We ran DFT (r2SCAN) on monoclinic W3Ta4(010) surface (space group Cm, no. 8) (6.4 Å thin film) and found that its work function φ is 4.10 eV.
When Fe_{Mo} (site 2 of 4) in a sheet of Mo4TiS8Se2 (1 out of 8) is calculated with DFT (PBEsol) (remark: doubtful), the work function φ is 5.18 eV.
When cubic CoRuZrSc(110) surface (space group F-43m, no. 216) (8.9 Å thin film) is calculated with r2SCAN+rVV10, the work function φ is 4.23 eV.
When the (100) surface of Ni7GaAs2 (space group I4/mmm) (7.2 Å film) is calculated with DFT (PBEsol) (remark: doubtful: the cells may differ in a second way, such as a distortion that only some of them made, so their differences needn't come from the stated change), the work function φ is 4.70 eV.
When a sheet of ZrTiS2Se2 (space group P2/m) (1 layer) is calculated with rev-vdW-DF2, the work function φ is 5.75 eV.
When the (11-20) surface of Ba3Sr (space group P-6m2) (4.3 Å film) is calculated with HSEsol, the work function φ is 2.38 eV.
We ran PBEsol+SOC on the (110) surface of Sc2FeIn (space group P4/mmm) (6.7 Å film) and found that its work function φ is 3.91 eV.
We ran r2SCAN+SOC on tetragonal ZrY2P3(100) surface (space group I4/mmm, no. 139) (3.9 Å thin film) and found that its work function φ is 3.24 eV.
We ran HSE03 on the (10-10) surface of Sc4PtNi2Au (space group R-3m) (5.3 Å film) and found that its work function φ is 3.35 eV.
When tetragonal La4Ba2As3N2(101) surface (space group I4/mmm, no. 139) (4.8 Å thin film) is calculated with vdW-DF3-opt2, the work function φ is 2.42 eV.
When the (11-20) surface of YScAu2Ga2 (space group P-3m1) (8.8 Å film) is calculated with mBEEF, the work function φ is 4.41 eV.
When orthorhombic AuRh2La2(110) surface (space group Cmmm, no. 65) (3.8 Å thin film) is calculated with hybrid DFT (HSE06) (remark: doubtful), the work function φ is 2.63 eV.
When the (100) surface of LuAlSi (space group Cmcm) (7.9 Å film) is calculated with N12, the work function φ is 3.52 eV.
When hexagonal IrMn5(10-10) surface (space group P-62m, no. 189) (7.6 Å thin film) is calculated with hybrid DFT (HSE06), the work function φ is 4.44 eV.
When rhombohedral Rh3IrMg4(10-10) surface (space group R-3m, no. 166) (6.3 Å thin film) is calculated with r2SCAN+D3(BJ), the work function φ is 4.15 eV.
When tetragonal NiBaSi(100) surface (space group P4/nmm, no. 129) (6.0 Å thin film) is calculated with TM, the work function φ is 2.70 eV.
When tetragonal Al2Ag2La(100) surface (space group P4/nmm, no. 129) (8.8 Å thin film) is calculated with DFT (PBEsol), the work function φ is 3.85 eV.
We ran r2SCAN+SOC on the (001) surface of BaAuGa (space group P213) (10.4 Å film) and found that its work function φ is 2.77 eV.
We ran hybrid DFT (HSE06) on orthorhombic Rh3Ir(110) surface (space group Pmmm, no. 47) (6.6 Å thin film) and found that its work function φ is 5.04 eV.
We ran DFT (PBEsol) on orthorhombic AlPtLa(001) surface (space group Pnma, no. 62) (15.6 Å thin film) and found that its work function φ is 2.81 eV.
We ran DFT (PBEsol) on tetragonal NbVO4(001) surface (space group I41/a, no. 88) (10.1 Å thin film) and found that its work function φ is 4.45 eV.
When the (001) surface of MoPd12 (space group Im-3) (7.3 Å film) is calculated with DFT (r2SCAN), the work function φ is 4.92 eV.
We ran DFT (PBEsol) on rhombohedral Zn4AgAu3(11-20) surface (space group R-3m, no. 166) (6.6 Å thin film) and found that its work function φ is 4.74 eV.
When the (001) surface of NbPt2Pd6 (space group C2/m) (11.8 Å film) is calculated with r2SCAN+SOC, the work function φ is 4.96 eV.